DFT results

hydroxylated monoclinic HfO2(001) surface bearing 7.6 bridging OH/nm², after 7.6 OH/nm² were substituted by F, reaction OH(surface) + HF(g) → F(surface) + H2O(g), lateral cell area of 1.05 nm² by rev-vdW-DF2//r2SCAN+rVV10 (remark: not checked against measurements) -> mean reaction energy (from zero up to this coverage) -0.34 eV, mean reaction energy (from 5.7 per nm² up to this coverage) -0.32 eV